Task: estimate the PBE+U result for EuCd₄Zn (P6̄2m, No. 189).
Answer: largest single-site spin moment (m_max) 6.750 μ_B